* gallium zinc oxide (amorphous, 5 Ga per 1 Zn), Ga atom (bonded to 6 O; 2.61 Å from the defect) at interstitial H (charge -1; as H on metal; nearest metals Ga at 1.6 Å, Ga at 2.3 Å, Ga at 2.6 Å, Ga at 3.0 Å and Ga at 3.2 Å): LAK on r2SCAN geometries (remark: such values missed their lab check; a learned potential made the glass; usually not the lowest form at this charge) quadrupole coupling C_Q of ⁷¹Ga 16.4 MHz
* gallium zinc oxide (amorphous, 2 Ga per 1 Zn), Ga atom (bonded to 5 O; 2.40 Å from the defect) at interstitial H (charge -1; as a hydroxyl; nearest metals Ga at 2.4 Å, Zn at 2.4 Å, Zn at 2.5 Å, Ga at 3.0 Å and Ga at 3.4 Å): LAK on r2SCAN geometries (remark: such values missed their lab check; a learned potential made the glass; metals trap two of the electrons; includes a lasting rearrangement of the glass) quadrupole coupling C_Q of ⁷¹Ga 31.6 MHz
* indium gallium oxide (amorphous, 1 In per 5 Ga), Ga atom (bonded to 4 O; to 5 O without the defect; 3.83 Å from the defect) at interstitial H (charge -1; as a hydroxyl; nearest metals Ga at 2.3 Å, Ga at 2.5 Å, Ga at 2.6 Å, Ga at 2.7 Å and Ga at 2.7 Å): HSE06 on r2SCAN geometries (remark: such values missed their lab check; a learned potential made the glass; metals trap two of the electrons, and in HSE06 such forms are almost never as stable as charge +1; includes a lasting rearrangement of the glass) quadrupole coupling C_Q of ⁷¹Ga -24.2 MHz
* indium gallium oxide (amorphous, 1 In per 1 Ga), Ga atom (with a share of the trapped electrons; neighbours O at 1.93, 1.96 and 2.00 Å; nearest metal In at 2.80 Å; 1.57 Å from the defect) at an O vacancy (charge 0; the missing O was bonded to 3 In and 1 Ga; nearest metals Ga at 1.6 Å, In at 2.1 Å, In at 2.6 Å, In at 2.6 Å and Ga at 3.6 Å): r²SCAN (remark: such values missed their lab check; a learned potential made the glass; the sign means little, as η is near 1) quadrupole coupling C_Q of ⁷¹Ga -15.4 MHz, field-gradient asymmetry η 0.97
* amorphous InGaZnO_x (In/Ga/Zn molar ratio 1/2/1), Ga atom (neighbours O at 1.91, 1.95, 2.00 and 2.06 Å; H at 1.67 Å; nearest metal Zn at 2.90 Å; 1.67 Å from the defect) at an O vacancy holding two H (charge +2; as one H on metal and a hydroxyl; the missing O was bonded to 1 In, 1 Ga and 1 Zn; nearest metals Zn at 1.9 Å, Ga at 2.1 Å, In at 2.9 Å, Ga at 3.3 Å and Ga at 3.3 Å): HSE06 on r2SCAN geometries (remark: such values missed their lab check; a learned potential made the glass) quadrupole coupling C_Q of ⁷¹Ga -9.7 MHz, field-gradient asymmetry η 0.42
* amorphous InGaZnO_x (In/Ga/Zn molar ratio 1/3/2), Ga atom (bonded to 4 O at 1.82 to 1.90 Å), no defects, quench #6: r2SCAN with semicore states (remark: such values missed their lab check; a learned potential made the glass) quadrupole coupling C_Q of ⁷¹Ga 17.0 MHz
* Ga2O3 in the amorphous state, Ga atom (bonded to 5 O; 3.66 Å from the defect) at an O vacancy holding one H (charge +1; as H on metal; the missing O was bonded to 3 Ga; nearest metals Ga at 2.0 Å, Ga at 2.0 Å, Ga at 2.2 Å, Ga at 3.1 Å and Ga at 3.3 Å): r²SCAN (remark: such values missed their lab check; a learned potential made the glass; the sign means little, as η is near 1) quadrupole coupling C_Q of ⁷¹Ga 18.5 MHz, field-gradient asymmetry η 0.94
* amorphous In-Ga-Zn oxide (In:Ga:Zn = 2:3:1), Ga atom (bonded to 4 O; 3.68 Å from the defect) at an O vacancy with one H 3.0 Å away (charge -1; as H on metal; the missing O was bonded to 2 Ga and 1 Zn; the metals nearest to the vacant site are Zn at 1.8 Å, In at 2.0 Å, In at 2.5 Å, Ga at 3.3 Å and Ga at 3.5 Å): LAK on r2SCAN geometries (remark: such values missed their lab check; a learned potential made the glass; metals trap two of the electrons, and in HSE06 such forms are almost never as stable as charge +1; includes a lasting rearrangement of the glass) quadrupole coupling C_Q of ⁷¹Ga -16.5 MHz
* indium gallium oxide (amorphous, 3 In per 1 Ga), Ga atom (bonded to 4 O at 1.83 to 1.93 Å), no defects, quench #7: r2SCAN with semicore states (remark: such values missed their lab check; a learned potential made the glass; the sign means little, as η is near 1) quadrupole coupling C_Q of ⁷¹Ga -18.8 MHz
* amorphous InGaZnO_x (In/Ga/Zn molar ratio 3/2/1), Ga atom (bonded to 4 O; 3.89 Å from the defect) at interstitial H (charge +1; as a hydroxyl; nearest metals Ga at 2.5 Å, In at 2.7 Å, Zn at 2.8 Å, Ga at 3.1 Å and In at 3.1 Å): r²SCAN (remark: such values missed their lab check; a learned potential made the glass; includes a lasting rearrangement of the glass) quadrupole coupling C_Q of ⁷¹Ga 16.0 MHz, field-gradient asymmetry η 0.02
* amorphous InGaZnO_x (In/Ga/Zn molar ratio 5/1/6), Ga atom (bonded to 4 O; 2.58 Å from the defect) at interstitial H (charge +1; as a hydroxyl; nearest metals Zn at 2.4 Å, Ga at 2.6 Å, Zn at 2.6 Å, Zn at 2.7 Å and In at 2.8 Å): HSE06 on r2SCAN geometries (remark: such values missed their lab check; a learned potential made the glass; the sign means little, as η is near 1) quadrupole coupling C_Q of ⁷¹Ga -10.2 MHz
* indium gallium oxide (amorphous, 1 In per 2 Ga), Ga atom (bonded to 5 O; 3.10 Å from the defect) at interstitial H (charge +1; as a hydroxyl; nearest metals Ga at 2.3 Å, In at 2.7 Å, Ga at 3.1 Å, In at 3.3 Å and Ga at 3.3 Å): r²SCAN (remark: such values missed their lab check; a learned potential made the glass) quadrupole coupling C_Q of ⁷¹Ga -21.6 MHz, field-gradient asymmetry η 0.41
* amorphous InGaZnO4 (cooled at 3 K/ps), Ga atom (with a share of the trapped electrons; neighbours O at 1.87, 1.90 and 1.91 Å; nearest metal Ga at 2.54 Å; 1.59 Å from the defect) at an O vacancy with one H 2.2 Å away (charge -1; as H on metal; the missing O was bonded to 2 Ga and 1 Zn; the metals nearest to the vacant site are Ga at 1.6 Å, Ga at 1.6 Å, Zn at 2.1 Å, Ga at 3.2 Å and Zn at 3.4 Å): HSE06 on r2SCAN geometries (remark: such values missed their lab check; a learned potential made the glass; metals trap two of the electrons, and in HSE06 such forms are almost never as stable as charge +1) quadrupole coupling C_Q of ⁷¹Ga -13.7 MHz, field-gradient asymmetry η 0.89
* gallium zinc oxide (amorphous, 1 Ga per 2 Zn), Ga atom (bonded to 5 O; to 4 O without the defect; 3.71 Å from the defect) at an O vacancy with one H 2.1 Å away (charge +1; as H on metal; the missing O was bonded to 3 Ga; the metals nearest to the vacant site are Ga at 1.9 Å, Ga at 2.2 Å, Ga at 2.4 Å, Zn at 2.6 Å and Zn at 2.7 Å): LAK on r2SCAN geometries (remark: such values missed their lab check; a learned potential made the glass) quadrupole coupling C_Q of ⁷¹Ga -22.0 MHz
* indium gallium oxide (amorphous, 2 In per 1 Ga), Ga atom (bonded to 4 O; 3.27 Å from the defect) at an O vacancy holding one H (charge -1; as H on metal; the missing O was bonded to 3 In and 1 Ga; nearest metals In at 1.9 Å, Ga at 2.1 Å, In at 2.1 Å, In at 2.6 Å and In at 3.3 Å): HSE06 on r2SCAN geometries (remark: such values missed their lab check; a learned potential made the glass; the structure isn't a minimum in HSE06; it may ionize in a larger cell; metals trap two of the electrons, and in HSE06 such forms are almost never as stable as charge +1) quadrupole coupling C_Q of ⁷¹Ga 16.1 MHz
* amorphous InGaZnO_x (In/Ga/Zn molar ratio 1/3/6), Ga atom (bonded to 4 O; 2.55 Å from the defect) at an O vacancy (charge +2; the missing O was bonded to 1 Ga and 2 Zn; nearest metals Zn at 2.3 Å, Zn at 2.4 Å, Ga at 2.5 Å, Zn at 2.9 Å and Ga at 3.0 Å): r²SCAN (remark: such values missed their lab check; a learned potential made the glass) quadrupole coupling C_Q of ⁷¹Ga 25.4 MHz, field-gradient asymmetry η 0.48
* amorphous InGaZnO_x (In/Ga/Zn molar ratio 2/1/1), Ga atom (with a share of the trapped electrons; neighbours O at 1.88, 1.91 and 2.06 Å; nearest metal In at 2.65 Å; 1.59 Å from the defect) at an O vacancy with one H 2.9 Å away (charge -1; as H on metal; the missing O was bonded to 2 In, 1 Ga and 1 Zn; the metals nearest to the vacant site are Ga at 1.6 Å, In at 1.9 Å, Zn at 2.3 Å, In at 2.3 Å and Zn at 3.0 Å): r²SCAN (remark: such values missed their lab check; a learned potential made the glass; it may ionize in a larger cell; metals trap two of the electrons, and in HSE06 such forms are almost never as stable as charge +1; the sign means little, as η is near 1) quadrupole coupling C_Q of ⁷¹Ga 16.7 MHz, field-gradient asymmetry η 0.92
* amorphous InGaZnO_x (In/Ga/Zn molar ratio 1/4/1), Ga atom (bonded to 4 O; 3.82 Å from the defect) at an O vacancy (charge 0; the missing O was bonded to 3 Ga; nearest metals Ga at 1.2 Å, Ga at 1.7 Å, Ga at 3.0 Å, Zn at 3.1 Å and Ga at 3.5 Å): LAK on r2SCAN geometries (remark: such values missed their lab check; a learned potential made the glass) quadrupole coupling C_Q of ⁷¹Ga 20.6 MHz
* gallium zinc oxide (amorphous, 1 Ga per 1 Zn), Ga atom (bonded to 4 O; 2.62 Å from the defect) at interstitial H (charge -1; as a hydroxyl; nearest metals Zn at 2.5 Å, Ga at 2.6 Å, Ga at 2.6 Å, Zn at 2.7 Å and Zn at 2.9 Å): r²SCAN (remark: such values missed their lab check; a learned potential made the glass; metals trap two of the electrons) quadrupole coupling C_Q of ⁷¹Ga -17.0 MHz, field-gradient asymmetry η 0.81
* amorphous InGaZnO_x (In/Ga/Zn molar ratio 2/1/2), Ga atom (bonded to 4 O; 3.60 Å from the defect) at interstitial H (charge -1; as a hydroxyl; nearest metals Zn at 2.3 Å, Zn at 2.4 Å, In at 2.4 Å, Zn at 2.5 Å and Ga at 3.3 Å): LAK on r2SCAN geometries (remark: such values missed their lab check; a learned potential made the glass; it may ionize in a larger cell; metals trap two of the electrons, and in HSE06 such forms are almost never as stable as charge +1; the sign means little, as η is near 1) quadrupole coupling C_Q of ⁷¹Ga -8.3 MHz
* amorphous Ga-Zn oxide (Ga:Zn = 1:5), Ga atom (bonded to 4 O at 1.80 to 1.92 Å), defect-free, quenched sample 3: LAK on r2SCAN geometries (remark: such values missed their lab check; a learned potential made the glass) quadrupole coupling C_Q of ⁷¹Ga 12.5 MHz